First-principles data

crystal  space group  case  method  radial distance R of the 3 nearest O atoms from Gd [angstrom]  force constant k of the Gd–O stretch (3 nearest O atoms) [eV/Å²]  4th to 6th shortest Gd–O interatomic distance [angstrom]  k_stretch(Gd–O) for the 4th–6th nearest O [eV/Å²]
ZnInGaO4  R3m  Gd on In's site, ordered model, neutral  DFT (r2SCAN)  2.28  4.8  2.32  3.2